First-principles data

Q: What does GLLB-SC give for BeMg3S4 [I-42m, No. 121]?
A: The conduction-band effective mass is 0.46 m_e.

Task: estimate the MACE-MPA-0 (machine-learned potential) result for VCr5Sn2 [P-4m2, No. 115] (remark: without LO-TO splitting).
Answer: ω_max(Γ) 220 1/cm